compound	space group	method	remark	top zone-centre optical mode [cm⁻¹]
SrLaAgSTe2	Cmcm	GGA-PBEsol	without LO-TO splitting	241
actinium zinc vanadium nitride (AcZn$_{2}$VN$_{4}$)	I$\bar{4}$2m	GGA-PBEsol	without LO-TO splitting	778
TaCo2Al5	I4/mmm	PET-OMat-S (machine-learned potential)	without LO-TO splitting	383
CaMg5La2	I4/mmm	PET-OMAD-S (machine-learned potential)	without LO-TO splitting	225
Sc$_{5}$PSe$_{4}$	I4/m	PET-OMAD-S (machine-learned potential)	without LO-TO splitting	373
PtSn$_{4}$S$_{5}$Se$_{5}$	Cm	PET-OMAD-S+D3(BJ) (machine-learned potential)	without LO-TO splitting	306
yttrium gallium silicide (Y$_{2}$GaSi$_{2}$)	Immm	PET-OMAD-S (machine-learned potential)	without LO-TO splitting	390
BaTeSe$_{2}$	C2/c	r2SCAN meta-GGA	without LO-TO splitting	220
Cu2HgGeS2Te2	Fmm2	MACE-MPA-0 (machine-learned potential)	without LO-TO splitting	274
tantalum niobium silicide (TaNb$_{4}$Si$_{3}$)	I4/mcm	PET-OMat-S (machine-learned potential)	without LO-TO splitting	404
CaCuSn intermetallic	P$\bar{6}$2m	GGA-PBEsol	without LO-TO splitting	203
CaNi$_{2}$In$_{2}$ intermetallic	C2/m	GGA-PBEsol	without LO-TO splitting	248